Computed values

With ωB97M-V/SMD//B3LYP-D4 with 12 explicit outer waters and a learned potential's vibrations, we obtain for the aqueous conversion of [HfCl5(H2O)]⁻ (octahedral, singlet) to [HfCl5(H2O)2]⁻ (pentagonal bipyramidal, singlet) (balanced by liquid water) (remark: not checked against measurements; unsure by about 10 kJ/mol) a standard Gibbs energy change at 25 °C of 9.0 kJ/mol.
With LC-ωPBE-D3(BJ)/SMD//B3LYP-D4 with no outer waters, we obtain for the aqueous conversion of [Ce(HO2)3(H2O)4]⁺ (roughly bicapped square antiprismatic, singlet, ligand bound by 3 O and 3 OH, protonated at coordinated O ×3) to [Ce(HO2)3(H2O)2]⁺ (dodecahedral, singlet, ligand bound by 3 O and 3 OH, protonated at coordinated O ×3) (balanced by liquid water; ligand, in any protonation state: peroxide) (remark: not checked against measurements) a standard Gibbs energy change at 25 °C of 0.7 kJ/mol.
With ωB97M-V/SMD//B3LYP-D4 with 12 explicit outer waters and a learned potential's vibrations, we obtain for the aqueous conversion of [Ru(C6H6O7)(H2O)4]⁺ (octahedral, doublet, ligand bound by 1 alcohol O and 1 carboxyl O, protonated at carboxyl O ×2) to [Ru(C6H6O7)(H2O)3]⁺ (octahedral, doublet, ligand bound by 1 alcohol O and 2 carboxyl O, protonated at carboxyl O ×2) (balanced by liquid water; ligand, in any protonation state: citrate) (remark: not checked against measurements; unsure by about 10 kJ/mol) a standard Gibbs energy change at 25 °C of 0.0 kJ/mol.
Calculations on the aqueous conversion of [CeCl(OH)(H2O)6]²⁺ (dodecahedral, singlet) to [CeCl(OH)(H2O)7]²⁺ (capped square antiprismatic, singlet) (balanced by liquid water) with r²SCAN-D4/SMD//B3LYP-D4 with no outer waters (remark: not checked against measurements) yield a standard Gibbs energy change at 25 °C of 13.0 kJ/mol.
Calculations on the aqueous conversion of [In(NH3)3(OH)(H2O)2]²⁺ (octahedral, singlet) to [In(NH3)3(OH)(H2O)]²⁺ (trigonal bipyramidal, singlet) (balanced by liquid water) with PBE0-D3(BJ)/SMD//B3LYP-D4 with no outer waters (remark: not checked against measurements) yield a standard Gibbs energy change at 25 °C of 8.3 kJ/mol.
Calculations on the aqueous conversion of [Cd(C6H5O7)(H2O)5]⁻ (capped trigonal prismatic, singlet, ligand bound by 1 alcohol OH and 1 carboxyl O, protonated at coordinated alcohol O) to [Cd(C6H5O7)(H2O)4]⁻ (capped octahedral, singlet, ligand bound by 1 alcohol OH and 2 carboxyl O, protonated at coordinated alcohol O) (balanced by liquid water; ligand, in any protonation state: citrate) with PBE0-D3(BJ)/SMD//B3LYP-D4 with no outer waters (remark: not checked against measurements) yield a standard Gibbs energy change at 25 °C of -1.1 kJ/mol.
Calculations on the aqueous conversion of [Co(C2H4NO2)(OH)(H2O)3] (octahedral, quartet, ligand bound by 1 amine N and 1 carboxyl O) to [Co(C2H4NO2)(OH)(H2O)] (tetrahedral, quartet, ligand bound by 1 amine N and 1 carboxyl O) (balanced by liquid water; ligand, in any protonation state: glycinate) with r²SCAN-D4/SMD//B3LYP-D4 with no outer waters (remark: not checked against measurements) yield a standard Gibbs energy change at 25 °C of 1.3 kJ/mol.
Calculations on the aqueous conversion of [TiO(C2H2O4)(H2O)4]²⁺ (distorted octahedral, singlet, ligand bound by 1 carboxyl O, protonated at carboxyl O ×2) to [Ti(C2HO4)(OH)(H2O)3]²⁺ (octahedral, singlet, ligand bound by 2 carboxyl O, protonated at carboxyl O) (balanced by liquid water; ligand, in any protonation state: oxalate) with r²SCAN-D4/SMD//B3LYP-D4 with no outer waters (remark: not checked against measurements) yield a standard Gibbs energy change at 25 °C of -1.9 kJ/mol.
With PBE0-D3(BJ)/SMD//B3LYP-D4 with no outer waters, we obtain for the aqueous conversion of [Ca(H2PO4)(H2O)7]⁺ (dodecahedral, singlet, ligand bound by 1 phosphoryl O, protonated at phosphoryl O ×2) to [Ca(H2PO4)(H2O)6]⁺ (capped trigonal prismatic, singlet, ligand bound by 1 phosphoryl O, protonated at phosphoryl O ×2) (balanced by liquid water; ligand, in any protonation state: phosphate) (remark: not checked against measurements) a standard Gibbs energy change at 25 °C of -8.8 kJ/mol.
Calculations on the aqueous conversion of [Hf(H3SiO4)(OH)3(H2O)2] (distorted octahedral, singlet, ligand bound by 1 O, protonated at O ×3) to [Hf(H3SiO4)(OH)3(H2O)] (trigonal bipyramidal, singlet, ligand bound by 1 O, protonated at O ×3) (balanced by liquid water; ligand, in any protonation state: silicate) with PBE0-D3(BJ)/SMD//B3LYP-D4 with no outer waters (remark: not checked against measurements) yield a standard Gibbs energy change at 25 °C of 4.9 kJ/mol.
With ωB97M-V/SMD//B3LYP-D4 with 12 explicit outer waters and a learned potential's vibrations, we obtain for the aqueous conversion of [As(OH)2(H2O)]⁺ (trigonal pyramidal, singlet) to [As(OH)2(H2O)2]⁺ (seesaw, singlet) (balanced by liquid water) (remark: not checked against measurements; unsure by about 10 kJ/mol) a standard Gibbs energy change at 25 °C of 12.0 kJ/mol.
With ωB97M-V/SMD//B3LYP-D4 with no outer waters, we obtain for the aqueous conversion of [Sb(H2PO4)(OH)2(H2O)2] (roughly square pyramidal, singlet, ligand bound by 1 phosphoryl O, protonated at phosphoryl O ×2) to [Sb(H2PO4)(OH)2] (trigonal pyramidal, singlet, ligand bound by 1 phosphoryl O, protonated at phosphoryl O ×2) (balanced by liquid water; ligand, in any protonation state: phosphate) (remark: not checked against measurements) a standard Gibbs energy change at 25 °C of -6.4 kJ/mol.
Calculations on the aqueous conversion of [FeCl3(H2O)3] (distorted octahedral, sextet) to [FeCl3(H2O)] (tetrahedral, sextet) (balanced by liquid water) with PBE0-D3(BJ)/SMD//B3LYP-D4 with no outer waters (remark: not checked against measurements) yield a standard Gibbs energy change at 25 °C of 1.0 kJ/mol.
With PBE0-D3(BJ)/SMD//B3LYP-D4 with no outer waters, we obtain for the aqueous conversion of [MoO(H2O)5]²⁺ (distorted octahedral, singlet) to [Mo(OH)2(H2O)4]²⁺ (octahedral, triplet) (balanced by liquid water) (remark: not checked against measurements) a standard Gibbs energy change at 25 °C of 6.1 kJ/mol.
Calculations on the aqueous conversion of [CeCl(OH)(H2O)6]²⁺ (dodecahedral, singlet) to [CeCl(OH)(H2O)5]²⁺ (capped trigonal prismatic, singlet) (balanced by liquid water) with ωB97M-V/SMD//B3LYP-D4 with no outer waters (remark: not checked against measurements) yield a standard Gibbs energy change at 25 °C of 7.4 kJ/mol.
With r²SCAN-D4/SMD//B3LYP-D4 with no outer waters, we obtain for the aqueous reaction taking the octahedral singlet complex [SnCl3(OH)(H2O)2] to the trigonal bipyramidal singlet complex [SnCl3(OH)(H2O)] (balanced by liquid water) (remark: not checked against measurements) a standard Gibbs energy change at 25 °C of 22.4 kJ/mol.
Calculations on the aqueous conversion of [Ce(HO2)(H2O)6]²⁺ (dodecahedral, doublet, ligand bound by 1 O and 1 OH, protonated at coordinated O) to [Ce(HO2)(H2O)7]²⁺ (capped square antiprismatic, doublet, ligand bound by 1 O and 1 OH, protonated at coordinated O) (balanced by liquid water; ligand, in any protonation state: peroxide) with ωB97M-V/SMD//B3LYP-D4 with 12 explicit outer waters and a learned potential's vibrations (remark: not checked against measurements; unsure by about 10 kJ/mol) yield a standard Gibbs energy change at 25 °C of 8.0 kJ/mol.
With r²SCAN-D4/SMD//B3LYP-D4 with no outer waters, we obtain for the aqueous conversion of [VF(H2O)5]²⁺ (octahedral, triplet) to [VF(H2O)6]²⁺ (capped trigonal prismatic, triplet) (balanced by liquid water) (remark: not checked against measurements) a standard Gibbs energy change at 25 °C of 29.4 kJ/mol.
Calculations on the aqueous conversion of [Zr(NO3)(OH)(H2O)5]²⁺ (dodecahedral, singlet, ligand bound by 2 O) to [Zr(NO3)(OH)(H2O)6]²⁺ (square antiprismatic, singlet, ligand bound by 1 O) (balanced by liquid water; ligand, in any protonation state: nitrate) with ωB97M-V/SMD//B3LYP-D4 with 12 explicit outer waters and a learned potential's vibrations (remark: not checked against measurements; unsure by about 10 kJ/mol) yield a standard Gibbs energy change at 25 °C of 15.0 kJ/mol.
With ωB97M-V/SMD//B3LYP-D4 with 12 explicit outer waters and a learned potential's vibrations, we obtain for the aqueous conversion of [MoO2(H2PO4)2(OH)(H2O)]⁻ (octahedral, singlet, ligand bound by 2 phosphoryl O, protonated at phosphoryl O ×4) to [MoO2(HPO4)(H2PO4)(H2O)]⁻ (octahedral, singlet, ligand bound by 3 phosphoryl O, protonated at phosphoryl O ×3) (balanced by liquid water; ligand, in any protonation state: phosphate) (remark: not checked against measurements; unsure by about 10 kJ/mol) a standard Gibbs energy change at 25 °C of 9.0 kJ/mol.
With ωB97M-V/SMD//B3LYP-D4 with no outer waters, we obtain for the aqueous conversion of [Ce(OH)(H2O)7]²⁺ (dodecahedral, doublet) to [Ce(OH)(H2O)5]²⁺ (octahedral, doublet) (balanced by liquid water) (remark: not checked against measurements) a standard Gibbs energy change at 25 °C of 9.3 kJ/mol.
With r²SCAN-D4/SMD//B3LYP-D4 with no outer waters, we obtain for the aqueous conversion of [Ru(C2H4NO2)(H2O)4]²⁺ (octahedral, doublet, ligand bound by 1 amine N and 1 carboxyl O) to [Ru(C2H5NO2)(OH)(H2O)4]²⁺ (octahedral, doublet, ligand bound by 1 carboxyl O, protonated at amine N) (balanced by liquid water; ligand, in any protonation state: glycinate) (remark: not checked against measurements) a standard Gibbs energy change at 25 °C of 15.2 kJ/mol.
Calculations on the aqueous conversion of [Cd(H2PO4)(H2O)5]⁺ (octahedral, singlet, ligand bound by 1 phosphoryl O, protonated at phosphoryl O ×2) to [Cd(H2PO4)(H2O)6]⁺ (pentagonal bipyramidal, singlet, ligand bound by 1 phosphoryl O, protonated at phosphoryl O ×2) (balanced by liquid water; ligand, in any protonation state: phosphate) with r²SCAN-D4/SMD//B3LYP-D4 with no outer waters (remark: not checked against measurements) yield a standard Gibbs energy change at 25 °C of 13.4 kJ/mol.
With r²SCAN-D4/SMD//B3LYP-D4 with no outer waters, we obtain for the aqueous conversion of [WO2(C2H5O2)(OH)(H2O)] (distorted octahedral, singlet, ligand bound by 1 alcohol O and 1 alcohol OH, protonated at coordinated alcohol O) to [WO(C2H4O2)(OH)2(H2O)] (octahedral, singlet, ligand bound by 2 alcohol O) (balanced by liquid water; ligand, in any protonation state: ethylene glycol) (remark: not checked against measurements) a standard Gibbs energy change at 25 °C of -1.8 kJ/mol.